crystal & system & functional & remark & transition level above valence band of 4H-SiC (-1/-2) [eV] \\
\hline
interstitial C near the interface of SiO2 on the polar faces of 4H-SiC & 2.4 Å into the 4H-SiC from interface 2, the C face, (000-1), of 4H-SiC against SiO2, bonded to 2 C at charge +2, bonded to 2 C + 2 Si at charge -2 & DFT (r2SCAN) & one site in one model; one charge is only metastable; the same calculation in HSE06 missed its lab check & 2.86 \\